{"formula": "La₃AuAg₃(010)", "sg": "#44", "case": "9.4 Å film", "xc": "HSE03", "work function φ [eV]": 3.23}
{"formula": "IrRh₂Co₄", "sg": "#44", "xc": "MACE-MPA-0 (machine-learned potential)", "mean atomic volume [Å3/atom]": 12.6}
{"formula": "Zr₄CN₃", "sg": "#2", "case": "B(C), 1 in 4", "xc": "r2SCAN+rVV10", "average DOS within approximately ±0.4 eV of the Fermi level [states/eV per atom]": 0.276}
{"formula": "MgScAu2Si2", "sg": "Amm2", "case": "Sn substituting for Si, 1 in 8", "xc": "GGA-PBEsol", "average DOS within approximately ±0.4 eV of the Fermi level [states/eV per atom]": 0.304}
{"formula": "Ag₂CdSiS₄", "sg": "#31", "case": "Pd(Cd), 1 in 4", "xc": "DD-PBE0", "theoretical electronic gap between occupied and empty levels [eV]": 1.096}
{"formula": "Lu2W3O12", "sg": "C2/c", "xc": "HSE", "absorption edge at α = 10 μm⁻¹ [eV]": 5.439, "optical reflectance for 589 nm light [%]": 12.62, "n(589 nm)": 2.102, "extinction coefficient k at 589 nm": 0.000, "n(193 nm)": 2.644, "extinction coefficient k at 193 nm": 1.067}
{"formula": "Hf₃NbCN₂(010)", "sg": "#44", "case": "11.3 Å film", "xc": "GAM", "work function φ [eV]": 3.14}
{"formula": "Ag₈In(100)", "sg": "#139", "case": "4.3 Å film", "xc": "r2SCAN+D3(BJ)-ATM", "remark": "doubtful", "work function φ [eV]": 4.15}